Relaxed structures from a DFT study of a regular Si-O bond near the interface of SiO2 on Si(001)

They can include metastable forms and reference structures, such as a clean host or a free molecule. Learned potentials proposed many of the starting structures, and made any amorphous part.

A reaction's end (FH7O86Si166), relaxed in HSE06:
260
Lattice="12.1738 0 0 0 12.1738 0 -0.3008 0.1299 29.8115" pbc="T T T"
O 0.97 8.337 0.036
O 5.987 6.083 0.139
Si 9.366 11.269 0.136
O 3.831 1.387 0.249
Si 2.467 8.957 0.419
O 10.433 10.124 0.514
Si 2.28 0.933 0.567
Si 5.31 1.93 0.714
Si 4.496 5.565 0.655
Si 7.471 6.622 0.709
Si 11.726 7.695 0.655
Si 7.128 10.573 0.66
Si 11.915 3.917 0.769
Si 9.569 3.302 0.931
O 9.865 0.335 1.027
Si 2.334 10.988 1.701
Si 3.524 7.348 1.84
Si 6.125 0.087 1.947
Si 10.915 9.448 1.947
Si 1.125 2.439 1.974
Si 12.103 5.883 2.004
Si 7.212 8.596 1.96
Si 4.83 3.744 2.083
Si 8.42 4.976 2.073
Si 9.663 1.409 2.244
Si 0.527 10.422 3.183
Si 4.183 11.565 3.162
Si 2.929 3.147 3.33
Si 1.771 6.647 3.273
Si 5.329 8.014 3.258
Si 6.645 4.287 3.432
Si 10.257 5.564 3.411
Si 9.047 9.099 3.352
Si 7.81 0.694 3.458
Si 11.59 1.784 3.465
Si 3.55 1.223 4.572
Si 1.131 8.552 4.556
Si 4.755 9.808 4.643
Si 10.882 3.681 4.705
Si 2.368 4.922 4.733
Si 5.994 6.184 4.656
Si 8.445 10.965 4.687
Si -0.045 12.111 4.738
Si 7.205 2.485 4.807
Si 9.657 7.35 4.78
Si 1.784 0.611 6.026
Si 5.331 1.834 6.032
Si 4.204 5.531 6.049
Si 11.528 7.975 6.031
Si 2.933 9.158 5.983
Si 6.597 10.369 6.023
Si 9.069 3.075 6.087
Si 0.525 4.306 6.055
Si 7.802 6.738 6.07
Si 10.264 11.558 6.059
Si 9.67 1.23 7.403
Si 1.143 2.454 7.372
Si 4.774 3.676 7.388
Si 8.429 4.904 7.418
Si -0.073 6.135 7.395
Si 3.566 7.354 7.384
Si 7.204 8.56 7.418
Si 10.88 9.757 7.426
Si 2.356 10.966 7.386
Si 5.984 12.194 7.386
Si 7.822 0.636 8.734
Si 11.495 1.855 8.745
Si 2.954 3.075 8.743
Si 10.271 5.521 8.749
Si 1.751 6.724 8.749
Si 4.169 11.571 8.749
Si 6.599 4.269 8.758
Si 5.386 7.936 8.77
Si 9.043 9.143 8.775
Si 0.53 10.394 8.761
Si -0.078 0.051 10.117
Si 3.555 1.241 10.092
Si 7.229 2.454 10.11
Si 10.895 3.69 10.102
Si 2.366 4.895 10.109
Si 5.982 6.088 10.129
Si 9.634 7.301 10.133
Si 1.118 8.545 10.091
Si 4.778 9.762 10.112
Si 8.434 10.997 10.099
Si 5.387 1.84 11.439
Si 2.942 9.132 11.438
Si 6.604 10.392 11.448
Si 1.74 0.656 11.482
Si 9.06 3.095 11.456
Si 0.563 4.269 11.469
Si 4.163 5.49 11.511
Si 7.811 6.669 11.5
Si 11.475 7.92 11.453
Si 10.257 11.624 11.455
Si 9.681 1.297 12.818
Si 4.795 3.632 12.837
Si -0.04 6.094 12.801
Si 3.523 7.34 12.844
Si 7.178 8.544 12.766
Si 10.827 9.759 12.761
Si 2.322 10.951 12.763
Si 5.991 12.215 12.814
Si 1.178 2.476 12.891
Si 8.44 4.851 12.904
Si 7.823 0.738 14.141
Si 5.369 7.973 14.144
Si 8.976 9.19 14.098
Si 0.492 10.309 14.088
Si 4.135 11.545 14.114
Si 11.491 1.901 14.219
Si 10.348 5.494 14.171
Si 1.73 6.686 14.239
Si 3.044 3.004 14.279
Si 6.569 4.214 14.257
Si 9.698 7.386 15.4
Si 8.37 11.059 15.416
Si -0.107 12.139 15.414
Si 5.977 6.157 15.463
Si 4.767 9.775 15.526
Si 3.583 1.087 15.611
Si 10.923 3.718 15.645
Si 2.498 4.885 15.591
Si 1.041 8.525 15.555
Si 7.131 2.378 15.717
Si 7.937 6.569 16.637
Si 6.434 10.929 16.742
Si 10.279 11.405 16.715
Si 1.775 0.083 16.794
Si 2.83 9.336 16.801
Si 8.866 3.529 16.857
Si 0.692 4.329 16.944
Si 11.225 8.419 16.859
Si 5.526 1.035 16.981
Si 4.314 5.562 16.985
O 8.259 5.036 17.11
O 10.727 9.919 17.234
O 2.327 10.803 17.301
H 4.804 4.34 17.688
O 0.473 5.777 17.653
H 10.032 0.1 17.894
O 7.844 7.612 17.901
O 3.089 8.403 18.136
O 6.888 10.164 18.142
O 1.277 0.74 18.195
O 1.058 3.317 18.17
O 11.242 7.758 18.348
O 9.16 3.007 18.381
Si 4.167 7.286 18.621
O 10.404 5.264 18.811
Si 11.649 6.28 18.829
Si 7.024 8.688 18.773
Si 1.594 2.069 19.037
O 5.546 8.085 18.954
Si 4.607 1.312 19.2
O 3.205 2.168 19.232
Si 9.646 4.043 19.54
O 4.308 11.998 19.809
O 3.761 6.678 20.095
O 5.643 2.08 20.178
O 0.249 6.303 20.22
O 7.875 8.836 20.166
H 8.937 7.619 20.317
O 0.794 1.95 20.438
O 8.385 4.519 20.4
O 10.736 3.329 20.452
F 9.512 6.949 20.642
H 2.119 10.995 20.62
O 6.125 5.744 20.778
H 2.483 7.726 20.931
O 8.018 1.495 21.128
O 8.674 11.179 21.1
Si 3.452 11.384 21.07
O 10.606 0.829 21.163
Si 11.545 2.16 21.174
Si 4.743 6.34 21.366
Si 6.545 2.022 21.517
Si 7.294 4.895 21.504
Si 8.125 9.731 21.527
O 1.818 7.966 21.583
Si 9.115 0.444 21.67
Si 0.552 6.975 21.651
O 4.211 10.108 21.705
O 6.681 3.519 22.102
O 3.345 0.356 22.212
O 5.054 7.689 22.183
O 11.498 7.855 22.165
O 4.047 5.214 22.282
O 6.718 9.787 22.283
O 9.228 9.091 22.487
O 5.851 1.079 22.647
O 0.777 5.714 22.641
Si 5.229 9.241 22.587
O 11.786 2.647 22.695
O 7.792 5.784 22.76
Si 4.327 1.139 23.22
O 3.885 2.685 23.189
O 10.009 4.585 23.202
Si 10.416 8.308 23.238
O 9.046 0.491 23.285
Si 3.894 4.241 23.565
Si 11.025 3.506 23.835
Si 8.986 5.661 23.84
O 9.747 7.066 24.037
Si 1.084 5.327 24.165
O 5.011 9.411 24.188
O 2.483 4.559 24.264
O 11.212 9.235 24.302
O 11.306 0.24 24.507
Si 9.855 0.93 24.605
O 4.232 0.456 24.691
O 10.105 2.52 24.722
O -0.053 4.303 24.713
O 5.056 4.523 24.66
O 1.122 6.674 25.039
O 1.69 11.99 25.008
O 4.817 7.055 25.151
O 8.442 5.15 25.27
Si 5.443 8.508 25.466
O 7.065 8.517 25.645
Si 0.22 12.166 25.659
Si 3.086 12.284 25.783
O 9.061 0.461 25.909
Si 4.961 5.612 25.852
Si 11.163 9.406 25.911
O 9.584 9.425 26.223
O -0.256 10.777 26.375
Si 1.126 7.386 26.483
O 2.265 8.535 26.501
O 0.324 1.333 26.602
Si 7.782 5.095 26.736
O 6.303 5.734 26.727
O 11.879 8.15 26.662
Si 8.053 9.283 26.685
O 2.917 1.403 26.75
O 3.703 5.229 26.77
O 3.319 11.016 26.751
O 4.813 8.985 26.882
O 7.449 10.777 26.851
O 7.5 3.577 27.2
Si 8.282 12.117 27.203
Si 3.321 9.488 27.264
Si 1.572 1.942 27.482
O 1.767 3.561 27.637
O 1.417 6.218 27.586
O 7.287 1.068 27.772
Si 2.502 5.015 27.816
O 8.734 5.914 27.763
O 8.111 8.486 28.088
Si 7.303 2.546 28.42
O 9.321 11.747 28.384
Si 8.729 7.167 28.819
O 1.293 1.229 28.91
O 3.011 9.384 28.852
H -0.164 4.277 29.169
H 6.035 10.489 29.233
O 5.908 2.622 29.259
O 3.182 5.178 29.278
O 10.257 7.45 29.347
O 8.564 2.832 29.379

A reaction's end (FH7O86Si166), relaxed in HSE06:
260
Lattice="12.1738 0 0 0 12.1738 0 -0.3008 0.1299 29.8115" pbc="T T T"
O 0.965 8.335 0.032
O 5.983 6.083 0.129
Si 9.371 11.267 0.141
O 3.826 1.386 0.25
Si 2.46 8.959 0.412
O 10.432 10.116 0.512
Si 2.274 0.929 0.564
Si 4.493 5.563 0.646
Si 5.304 1.928 0.716
Si 7.471 6.623 0.689
Si 11.724 7.689 0.652
Si 7.13 10.577 0.657
Si 11.912 3.918 0.763
Si 9.567 3.3 0.926
O 9.875 0.327 1.036
Si 2.33 10.988 1.699
Si 3.523 7.351 1.83
Si 6.122 0.088 1.947
Si 7.213 8.597 1.949
Si 10.915 9.443 1.947
Si 1.123 2.442 1.968
Si 12.104 5.882 2.002
Si 4.827 3.747 2.079
Si 8.42 4.981 2.061
Si 9.665 1.41 2.244
Si 5.328 8.021 3.247
Si 0.524 10.427 3.182
Si 4.179 11.57 3.16
Si 2.925 3.154 3.326
Si 1.77 6.654 3.268
Si 9.044 9.104 3.348
Si 6.645 4.297 3.424
Si 10.253 5.57 3.405
Si 7.808 0.701 3.455
Si 11.59 1.792 3.465
Si 3.548 1.232 4.569
Si 5.994 6.194 4.647
Si 1.131 8.56 4.554
Si 4.756 9.815 4.638
Si 10.88 3.69 4.701
Si 2.367 4.931 4.729
Si 8.444 10.973 4.683
Si -0.046 12.119 4.737
Si 7.205 2.496 4.801
Si 9.656 7.358 4.774
Si 1.783 0.622 6.025
Si 5.33 1.849 6.026
Si 4.203 5.546 6.041
Si 11.527 7.987 6.027
Si 2.933 9.17 5.98
Si 6.595 10.382 6.018
Si 9.067 3.087 6.083
Si 0.522 4.32 6.051
Si 7.801 6.75 6.063
Si 10.261 11.57 6.057
Si 5.983 0.036 7.38
Si 9.664 1.244 7.403
Si 1.141 2.469 7.369
Si 4.776 3.694 7.379
Si 8.429 4.917 7.411
Si -0.075 6.15 7.392
Si 3.567 7.368 7.38
Si 7.206 8.574 7.411
Si 10.881 9.77 7.424
Si 2.359 10.979 7.386
Si 7.814 0.656 8.736
Si 11.49 1.873 8.741
Si 2.954 3.1 8.732
Si 10.267 5.538 8.745
Si 1.749 6.743 8.743
Si 4.172 11.591 8.749
Si 6.601 4.286 8.751
Si 5.389 7.952 8.763
Si 9.042 9.161 8.771
Si 0.529 10.411 8.761
Si -0.08 0.072 10.116
Si 3.558 1.271 10.081
Si 7.219 2.477 10.114
Si 10.891 3.708 10.099
Si 2.365 4.917 10.103
Si 5.989 6.106 10.121
Si 9.63 7.319 10.13
Si 1.119 8.562 10.089
Si 4.79 9.779 10.108
Si 8.432 11.015 10.095
Si 5.373 1.872 11.449
Si 11.47 7.937 11.449
Si 2.951 9.155 11.424
Si 1.742 0.7 11.467
Si 9.054 3.117 11.454
Si 0.56 4.293 11.462
Si 4.168 5.51 11.496
Si 7.81 6.692 11.503
Si 6.613 10.408 11.456
Si 10.251 11.647 11.453
Si 2.345 10.997 12.724
Si 5.993 0.065 12.807
Si 9.674 1.321 12.817
Si -0.049 6.112 12.8
Si 3.549 7.363 12.823
Si 7.19 8.562 12.789
Si 10.822 9.778 12.752
Si 1.17 2.51 12.893
Si 4.765 3.665 12.851
Si 8.432 4.872 12.905
Si 0.508 10.374 14.024
Si 7.817 0.762 14.14
Si 8.997 9.2 14.127
Si 4.138 11.58 14.105
Si 11.479 1.94 14.216
Si 10.347 5.488 14.18
Si 1.755 6.702 14.196
Si 5.37 8 14.163
Si 3.005 3.064 14.312
Si 6.553 4.241 14.252
Si 9.724 7.37 15.429
Si 1.147 8.599 15.437
Si 8.366 11.084 15.421
Si -0.098 12.174 15.38
Si 5.973 6.174 15.476
Si 4.774 9.824 15.534
Si 3.582 1.123 15.596
Si 2.427 4.948 15.642
Si 7.104 2.404 15.707
Si 10.897 3.723 15.681
Si 7.937 6.578 16.659
Si 11.373 8.469 16.696
Si 10.298 11.424 16.678
Si 1.767 0.148 16.769
Si 2.84 9.411 16.818
Si 6.44 10.959 16.761
Si 8.825 3.527 16.877
Si 5.51 1.066 16.985
Si 0.578 4.487 17.017
Si 4.283 5.598 16.988
O 8.271 5.055 17.152
O 10.764 9.915 17.152
O 2.281 10.862 17.324
O 0.206 5.965 17.6
H 4.753 4.37 17.695
O 7.836 7.657 17.873
H 10.085 12.242 17.899
O 1.24 0.904 18.106
O 3.065 8.448 18.135
O 6.881 10.18 18.149
O 1.072 3.508 18.24
O 11.669 8.028 18.337
O 9.022 2.938 18.394
Si 4.137 7.316 18.623
O 10.589 4.931 18.767
Si 7.014 8.696 18.788
O 5.525 8.096 18.915
H 11.183 8.643 18.901
Si 1.567 2.186 19.023
Si 11.454 6.318 18.982
Si 4.58 1.348 19.202
O 3.182 2.216 19.248
Si 9.604 3.94 19.543
F 10.182 7.035 19.744
O 4.273 12.024 19.783
O 3.749 6.708 20.102
O 5.645 2.076 20.182
O 0.364 6.238 20.18
O 7.792 8.824 20.186
O 8.421 4.68 20.336
O 0.733 1.986 20.399
O 10.514 3.147 20.573
H 2.141 10.963 20.655
O 6.103 5.737 20.789
H 2.47 7.768 20.983
O 8.033 1.401 21.094
Si 3.477 11.386 21.069
O 10.65 0.696 21.231
Si 11.511 2.082 21.206
O 8.71 11.088 21.156
Si 4.727 6.347 21.372
Si 6.587 1.997 21.495
Si 7.32 4.921 21.47
Si 8.129 9.635 21.541
Si 0.581 6.877 21.641
O 1.789 7.946 21.64
Si 9.126 0.366 21.693
O 4.283 10.13 21.688
O 6.788 3.502 22.043
O 11.453 7.671 22.136
O 3.372 0.36 22.207
O 5.04 7.691 22.196
O 4.029 5.221 22.291
O 6.764 9.734 22.381
O 9.244 8.948 22.454
O 5.883 1.087 22.646
O 0.835 5.623 22.63
Si 5.249 9.237 22.608
O 11.803 2.602 22.709
O 7.834 5.795 22.734
Si 4.357 1.142 23.214
O 3.92 2.688 23.174
O 10.023 4.553 23.203
Si 10.432 8.211 23.231
O 9.017 0.485 23.305
Si 3.908 4.238 23.569
Si 11.038 3.474 23.838
Si 8.994 5.62 23.846
O 9.77 7.01 24.097
Si 1.106 5.28 24.171
O 4.975 9.407 24.202
O 2.507 4.519 24.303
O 11.249 9.17 24.253
O 11.296 0.218 24.497
Si 9.848 0.916 24.612
O 4.246 0.458 24.685
O 10.112 2.502 24.733
O -0.039 4.268 24.719
O 5.081 4.526 24.652
O 1.13 6.646 25.017
O 1.696 11.994 24.974
O 4.811 7.048 25.164
O 8.418 5.095 25.257
Si 5.433 8.505 25.471
O 7.056 8.514 25.631
Si 0.226 12.145 25.633
Si 3.089 12.276 25.761
O 9.066 0.46 25.925
Si 4.97 5.603 25.856
Si 11.177 9.372 25.862
O 9.592 9.417 26.155
O -0.233 10.737 26.327
Si 1.129 7.361 26.462
O 2.265 8.512 26.492
O 0.327 1.301 26.594
O 11.877 8.12 26.634
O 2.918 1.385 26.742
Si 7.78 5.069 26.733
O 6.31 5.729 26.733
Si 8.069 9.271 26.651
O 3.307 11 26.722
O 3.719 5.2 26.774
O 7.466 10.762 26.847
O 4.81 8.978 26.892
O 7.488 3.555 27.201
Si 8.285 12.106 27.211
Si 3.312 9.478 27.253
Si 1.572 1.92 27.473
O 1.768 3.539 27.632
O 1.42 6.193 27.566
O 7.281 1.046 27.786
Si 2.506 4.993 27.808
O 8.745 5.887 27.752
O 8.148 8.469 28.049
Si 7.296 2.528 28.424
O 9.328 11.742 28.39
Si 8.739 7.15 28.798
O 2.994 9.391 28.841
O 1.291 1.214 28.905
H -0.165 4.282 29.164
H 6.041 10.496 29.227
O 5.902 2.615 29.261
O 3.176 5.169 29.275
O 10.26 7.432 29.344
O 8.56 2.821 29.38
